Simulation summary

W [Im-3m], r2SCAN structure by r²SCAN → ρ₀λ figure of merit in the constant-mean-free-path approximation 8.89 ×10⁻¹⁶ Ω m²
Ca/Ta co-doped rocksalt GaN with 4.17% Ca and 2.08% Ta on the cation sites, fully relaxed Ga45Ca2TaN48 supercell, one special quasi-random structure by r²SCAN+rVV10 (remark: the same calculation in HSE06 missed its lab check) → theoretical electronic band gap (counting any defect levels) 1.02 eV
gaseous Ni(MeCp), name: (methylcyclopentadienyl)nickel by B2GP-PLYP-D3(BJ)//ωB97X-D3(BJ) (remark: not checked against measurements; a ground state's spin is unsure) → adiabatic electron affinity 0.71 eV, anion vertical detachment energy 0.86 eV
CH2CCHCCH adsorbed on Ni/Si-terminated NiSi(111) by optB88-vdW//rev-vdW-DF2 (remark: the same calculation in rev-vdW-DF2 missed its lab check on binding energies) → harmonic ΔG_ads at 200 °C, 10 Pa -2.67 eV, harmonic ΔG_ads at 300 °C, 10 Pa -2.34 eV, harmonic ΔG_ads at 400 °C, 10 Pa -2.02 eV
Al7BN8 [Cm], sulfur replacing nitrogen, ordered alloy, Wyckoff position 2a, neighbors: 1 B + 3 Al, mean distance 1.83 Å by r²SCAN (remark: this charge state isn't settled; may be far off, from a poor partition) → QTAIM charge of the S atom with the defect in the +1 charge state -1.64 e, QTAIM charge of the S atom with the defect in the -1 charge state -1.73 e
θ-aluminum(III) oxide, aluminum vacancy, charge +1, spin 1, on the Al site with 4 O at a mean 1.77 Å, about C1 symmetry, nucleus: O with 4 Al at 1.80 to 2.04 Å, 2.63 Å from the atom with the most spin by r²SCAN on HSE06 geometries (remark: the state is in doubt) → ¹⁷O quadrupolar coupling constant CQ -0.90 MHz, spin density integrated over the atom's Voronoi cell 0.035 electrons
neutral Cd atom interacting with a neutral Hg atom in vacuum, lowest-lying state found, rV(r)/(Z_1Z_2) in atomic units by scalar-relativistic r²SCAN (remark: not checked against measurements) → interatomic screening function at 0.9 Å separation 0.00820, interatomic screening function at 1 Å separation 0.00584, interatomic screening function at 1.1 Å separation 0.00418, interatomic screening function at 1.2 Å separation 0.00301, interatomic screening function at 1.3 Å separation 0.00218, interatomic screening function at 1.4 Å separation 0.00156
adsorbate-free Si(100) with buckled Si-Si dimers in a p(2×2) arrangement, W atom (in Cl2OW; bonded to O and 2 Cl, and to Si of the surface) of reacted WOCl4 (split into Cl2OW (on Si) and 2 × Cl (on Si)), at a coverage of 0.85/nm² by HSE06 ΔSCF on r²SCAN+rVV10 geometries (remark: its lab check passed, but had no case like this; its calibration, in a metal, may not carry over; other products may be lower; less sure, as electrons probably drifted into a level that the hole pulls down; less sure for a transition metal in a compound) → BE(W 4f7/2) relative to E_vac of the surface prior to adsorption (single-line experimental calibration) 38.08 eV
F at the Σ3 (111)[1-10] symmetric tilt grain boundary in bcc Mo, one solute atom per 0.69 nm² by PBEsol (remark: only its sign in r2SCAN was checked against measurements) → Rice-Wang ΔW_sep per solute, most favorable free-surface site on either side of the fracture (< 0 embrittling) -3.21 eV
Co atom dissolved interstitially in amorphous HfSiO4, for q = +1, averaged over cells with only the lowest-energy site of each counted by r²SCAN (remark: a learned potential made the glass) → atoms-in-molecules (AIM) charge on Co 0.83 e, total magnetic moment 2 Bohr magnetons
gaseous Hf(NEtMe)3, name: tris(ethylmethylamido)hafnium by ωB97M-V//ωB97X-D3(BJ) → contribution of hafnium 5d atomic orbitals to the molecular orbital that loses an electron on vertical ionization 51 %, contribution of hafnium 6s atomic orbitals to the molecular orbital that loses an electron on vertical ionization 32 %, fraction of the vertically ionized orbital outside the occupied free-atom shells 8 %, RMS radius of the orbital vacated by vertical ionization 1.8 Å
rearranged clean β-Ga2O3(010) + 7.3 H(ads) per nm², removal of one surface atom as H2O(g), 1.37 nm² surface cell by r²SCAN+rVV10 (remark: not checked against measurements; a rebuilt layer, which a real surface needn't reach; an upper bound) → lowest removal energy found among the sites, with any ligands supplied by the surface 2.20 eV
zinc blende SiGe, manganese replacing silicon, ordered compound, not a random alloy, M_tot(q = -1) = 4 μB, M_tot(q = -2) = 5 μB by DD-r²SCAN (remark: such values missed their lab check) → photon energy of vertical emission on electron capture at charge -1, if radiative 0.30 eV, vertical photoionisation energy for electron release from charge state -2 0.46 eV, vertical PL energy, valence band hole captured by the defect at q = -2 0.64 eV, vertical photoionization energy for hole emission from charge state -1 0.80 eV
cyclo[C(C(C)(CH2))CHCHC(CH2)CHCH]_ad + O_ad → cyclo[C(C(C)(CH))CHCHC(CH2)CHCH]_ad + OH_ad on the (0001) surface of Ru by rev-vdW-DF2 → dTS(C-H), breaking bond 1.44 Å, forming H-O bond distance at the TS 1.26 Å, imaginary frequency of the transition state (magnitude, rigid slab) 1607 cm^-1, net Bader charge of the adsorbate at the transition state -1.74 e, ZPE(TS) − ZPE(reactant state) -0.16 eV
pristine monoclinic HfO2(-111) slab after adding 6.9 HF per nm² as adsorbate, removal of one surface atom as HfF4(g), 1.31 nm² surface cell by RPBE//r²SCAN+rVV10 (remark: not checked against measurements; a rebuilt layer, which a real surface needn't reach; an upper bound) → lowest removal energy found among the sites, with any ligands supplied by the surface 3.42 eV
the gas-phase reaction Ti(NEt2)4 + H2S → Ti(NEt2)3(SH) + HNEt2 by r²SCAN-D4//PBE0-D3(BJ) (remark: not checked against measurements; the barrier from the reactants' complex may be much higher) → ΔH^‡ at 298 K for one step, referenced to isolated reactants -12.0 kJ mol⁻¹